Computed values

Ge (Fd-3m, cubic), ordered alloy with silicon at a site fraction x = 1/16 on the germanium sublattice, charge-neutral Ge<sub>15</sub>Si cell with F-43m symmetry, sheared on the (111) plane in the [11-2] direction, remaining stresses relaxed to zero; PBEsol; true shear stress (at 1.4% shear strain): 0.58 GPa; true shear stress (at 3.5% shear strain): 1.39 GPa; true shear stress (at 7% shear strain): 2.57 GPa; true shear stress (at 10.5% shear strain): 3.47 GPa; true shear stress (at 14% shear strain): 4.13 GPa; true shear stress (at 17.5% shear strain): 4.62 GPa
AlN (P6<sub>3</sub>mc, hexagonal), ordered alloy with oxygen at a site fraction x = 1/8 on the nitrogen sublattice, wurtzite structure, neutral Al<sub>8</sub>N<sub>7</sub>O supercell, space group Cm, sheared on (10-10) along [-12-10], all other stress components relaxed; RPBE (remark: the structure may change to another form before the highest stress; may be of another magnetic state; the cell distorts with no load, and only one orientation of that was followed); true shear stress (at 6.6% shear strain): 5.92 GPa; true shear stress (at 10.1% shear strain): 8.47 GPa; true shear stress (at 11.8% shear strain): 9.91 GPa; true shear stress (at 13.6% shear strain): 11.2 GPa; true shear stress (at 17.1% shear strain): 13.5 GPa; true shear stress (at 20.6% shear strain): 15.2 GPa
PtSi (Pnma, orthorhombic), MnP structure with b < a < c, sheared on the (101) plane in the [010] direction, remaining stresses relaxed to zero; r²SCAN (remark: in r2SCAN the structure is unstable, or nearly so, even before it's strained); true shear stress (at 15.4% shear strain): 6.51 GPa; true shear stress (at 17.5% shear strain): 6.33 GPa; true shear stress (at 21% shear strain): 3.40 GPa
GaP (F-43m, cubic), pure shear stress on the (111) plane in the [11-2] direction; RPBE; true shear stress (at 21% shear strain): 6.04 GPa; true shear stress (at 24.5% shear strain): 6.54 GPa; true shear stress (at 28% shear strain): 6.87 GPa; true shear stress (at 31.5% shear strain): 7.03 GPa; true shear stress (at 35% shear strain): 7.10 GPa; true shear stress (at 38.5% shear strain): 7.06 GPa
Ru (Fm-3m), in shear on (110) along [1-10], other stresses relaxed; RPBE (remark: past the first instability in r2SCAN); true shear stress (at 14% shear strain): 17.5 GPa; true shear stress (at 17.5% shear strain): 21.3 GPa; true shear stress (at 21% shear strain): 24.2 GPa; true shear stress (at 24.5% shear strain): 25.8 GPa; true shear stress (at 26.3% shear strain): 26.0 GPa; true shear stress (at 28% shear strain): 25.8 GPa
Al<sub>3</sub>Zr (I4/mmm, tetragonal), D0_23, relaxed (001)[110] shear; PBEsol; true shear stress (at 1.4% shear strain): 1.24 GPa; true shear stress (at 3.5% shear strain): 3.08 GPa; true shear stress (at 7% shear strain): 6.01 GPa; true shear stress (at 10.5% shear strain): 8.59 GPa; true shear stress (at 14% shear strain): 10.8 GPa; true shear stress (at 17.5% shear strain): 12.5 GPa
SrF<sub>2</sub> (Fm-3m, cubic), fluorite phase, (001)[110] shear deformation with the remaining strain components free to relax; r²SCAN (remark: past the first instability in r2SCAN); true shear stress (at 24.5% shear strain): 6.19 GPa; true shear stress (at 28% shear strain): 6.34 GPa; true shear stress (at 31.5% shear strain): 6.13 GPa
ZnSe (F-43m, cubic), pure shear stress on the (111) plane in the [1-10] direction; PBEsol; true shear stress (at 21% shear strain): 3.72 GPa; true shear stress (at 24.5% shear strain): 4.05 GPa; true shear stress (at 28% shear strain): 4.31 GPa; true shear stress (at 31.5% shear strain): 4.51 GPa; true shear stress (at 35% shear strain): 4.63 GPa; true shear stress (at 38.5% shear strain): 4.65 GPa
SiC (F-43m, cubic), pure shear stress on the (110) plane in the [1-10] direction; r²SCAN; true shear stress (at 21% shear strain): 25.6 GPa; true shear stress (at 24.5% shear strain): 29.0 GPa; true shear stress (at 28% shear strain): 32.3 GPa; true shear stress (at 31.5% shear strain): 35.7 GPa; true shear stress (at 35% shear strain): 38.6 GPa; true shear stress (at 38.5% shear strain): 40.7 GPa
AlTi<sub>2</sub>N (P6<sub>3</sub>/mmc, hexagonal), MAX phase, shear on the (0001) plane in the [1-100] direction, all other stress components relaxed; RPBE; true shear stress (at 12.7% shear strain): 11.0 GPa; true shear stress (at 13.1% shear strain): 11.0 GPa; true shear stress (at 13.6% shear strain): 10.8 GPa; true shear stress (at 14% shear strain): 10.5 GPa; true shear stress (at 17.5% shear strain): -0.44 GPa
RuSi (Pm-3m, cubic), pure shear stress on the (001) plane in the [100] direction; RPBE; true shear stress (at 1.4% shear strain): 0.92 GPa; true shear stress (at 3.5% shear strain): 2.48 GPa; true shear stress (at 7% shear strain): 5.51 GPa; true shear stress (at 10.5% shear strain): 8.81 GPa